According to r2SCAN, P at the W Σ3 (112) symmetric tilt GB with [1-10] tilt axis (bcc) (solute on the W site 1.4 Å away from the interface plane, boundary area of 0.74 nm² per solute atom) (remark: this method missed its lab check) has a segregation energy from a substitutional site in bulk W (negative if bound) of -0.73 eV. According to r2SCAN+rVV10, the reaction O-H* + SnMe(NMe2)3 → O-SnMe(NMe2)2* + HNMe2 (first ligand exchange) on hydroxylated Al2O3(0001) of the α phase, with 15.3 bridging OH groups per nm² (lateral cell size 1.37 nm²) has a H-N distance at the transition state (a bond that the reaction forms) of 1.22 Å, a Sn-O distance at the transition state (a bond that the reaction forms) of 2.25 Å, a O-H distance at the transition state (a bond that the reaction breaks) of 1.27 Å, a Sn-N distance at the transition state (a bond that the reaction breaks) of 2.20 Å and a lower bound on the transition state's imaginary frequency of 292 cm-1.